First-principles data

GaHgITe (space group P3m1) | optB88-vdW (remark: doubtful: it includes the strain energy of another functional's geometry) | formation energy per atom: -0.50 eV per atom
GeInMg2Sr(100) (space group I4mm), 4.5 Å film | HSEsol | vacuum work function: 3.10 eV
Bi2MnSe4 (space group I4_1/amd), neutral Se vacancy defect (Vac_Se), 28-atom cell, from the pure elements | PBEsol | defect formation enthalpy ΔH_f: 1.52 eV
CoMg6Sn2 (space group P-62m), neutral interstitial Sn (Sn_i), 27-atom cell | r2SCAN | density of states within about 0.4 eV of the Fermi energy: 0.310 states/eV per atom | spin polarisation of the electronic states near the Fermi level: -6.68 % | net spin magnetization integrated over the cell: 1.52 μ_B | largest local magnetic moment (spin contribution): 1.140 μ_B
Br4Cl3I (space group Imm2) | r²SCAN+D3(BJ) | calculated density: 3.735 g cm⁻³ | mean NN distance: 2.445 Å | lattice parameter a: 6.617 Å | unit cell dimension b: 15.89 Å | c-axis lattice parameter: 4.675 Å | mean interatomic distance between chlorine and its 2 nearest neighbouring atoms: 2.470 Å
Co6Cu3Ni (space group P3m1), substitutional Mn impurity at the Cu site (Mn_Cu) (site 2 of 3), 16.7% Mn | AM05 | density of states within about 0.4 eV of the Fermi energy: 1.045 states/eV per atom | spin polarisation of the electronic states near the Fermi level: -41.65 % | net spin magnetization integrated over the cell: 17.71 μ_B | largest local magnetic moment (spin contribution): 1.601 μ_B
Ba3La4O9 (space group R3), substitutional S impurity at the O site (S_O) (site 3 of 3), 1 in 18 | PBEsol | substitution energy E_sub: 1.80 eV
Ti6Sn2O (space group Fm-3m), (111) surface, 14.3 Å film | r2SCAN | vacuum work function: 4.29 eV
TlTaF6 (space group Fm-3m), (001) surface, 9.4 Å film | HSE06 | mean NN distance: 1.996 Å | slab thickness d between the centres of the outermost atoms: 8.301 Å | minimum interatomic distance: 1.871 Å
wurtzite BrLi(10-10), 7.2 Å film | r²SCAN+rVV10 (remark: doubtful: it includes the strain energy of another functional's geometry) | E_surf: 0.26 J m-2
La3Cu2Sn2 (space group Immm), (100) surface, 6.6 Å film | r²SCAN+D3(BJ)-ATM | vacuum work function: 3.54 eV
AgMgSn (space group F-43m), neutral Sn-on-Ag antisite (Sn_Ag), 24-atom cell | LDA | density of states within about 0.4 eV of the Fermi energy: 0.318 states/eV per atom
C4Hf3Ti (space group C2/m), substitutional Ta impurity at the Ti site (Ta_Ti), 1 in 6 | r2SCAN | density of states within about 0.4 eV of the Fermi energy: 0.139 states/eV per atom
C4Hf4NNb (space group R-3m), substitutional vanadium impurity at the Hf site (next to 6 C), 1 in 16 | r2SCAN | lattice parameter a: 3.234 Å | c-axis lattice parameter: 39.44 Å | mean dopant-site bond length (CN = 6): 2.251 Å | relative change in mean atomic volume: -1.287 %
AgHg2InSe4 (space group I-42m), neutral H interstitial, 32-atom cell, from the pure elements | HSE06 (remark: doubtful: it includes the strain energy of another functional's geometry) | defect formation enthalpy ΔH_f: 1.49 eV
BiIn2P(110) (space group I-42d), 4.5 Å film | LDA | E_surf: 0.46 J m-2